Simulation summary

[DFT (PBEsol)] In3GaSb4 (Amm2, #38): E_form = -0.07 eV/atom
[DFT (PBEsol)] CrFeAs2 (Pmc21, #26): E_form = -0.25 eV/atom
[DFT (PBEsol)] RbV2O5 (Pmmn, #59): E_form = -2.41 eV/atom
[LAK] Ag2Nb8O21 (C2/m, #12) (remark: doubtful: it includes the strain energy of another functional's geometry): E_form = -2.73 eV/atom